{"formula": "Rh₅Sc₂B₂Te", "sg": "P4/mbm, tetragonal", "xc": "DFT-PBEsol", "net magnetic moment μ [μB per atom]": 0.00}
{"formula": "NpGe₂Si", "sg": "P4/mmm, tetragonal", "xc": "DFT (r2SCAN)", "net magnetic moment μ [μB per atom]": 0.00}
{"formula": "LiBiS2", "sg": "I41/amd", "xc": "r²SCAN+rVV10", "net magnetic moment μ [μB per atom]": 0.00}
{"formula": "AcN", "sg": "Fm-3m", "xc": "r²SCAN+rVV10", "net magnetic moment μ [μB per atom]": 0.00}
{"formula": "PaNiSb2", "sg": "P4/nmm", "xc": "DFT (r2SCAN)", "net magnetic moment μ [μB per atom]": 0.00}
{"formula": "Al₂Ga₃Ni₅", "sg": "R3̄m, rhombohedral", "xc": "DFT (r2SCAN)", "net magnetic moment μ [μB per atom]": 0.00}
{"formula": "Pd₂Nd₂Ca", "sg": "R3̄, rhombohedral", "xc": "DFT (r2SCAN)", "remark": "4f moments left out", "net magnetic moment μ [μB per atom]": 0.00}
{"formula": "SnHfO₄", "sg": "P2₁2₁2, orthorhombic", "xc": "DFT (r2SCAN)", "net magnetic moment μ [μB per atom]": 0.00}
{"formula": "SnKF₃", "sg": "Pnma, orthorhombic", "xc": "DFT (r2SCAN)", "net magnetic moment μ [μB per atom]": 0.00}
{"formula": "Ta₂AsSe₂", "sg": "R3m, rhombohedral", "xc": "r²SCAN+D4", "net magnetic moment μ [μB per atom]": 0.00}
{"formula": "NiTm₂BaO₅", "sg": "P4/mbm, tetragonal", "xc": "DFT (r2SCAN)", "remark": "4f moments left out", "net magnetic moment μ [μB per atom]": 0.00}
{"formula": "BaPd2Ge2", "sg": "I4/mmm", "xc": "DFT (r2SCAN)", "net magnetic moment μ [μB per atom]": 0.00}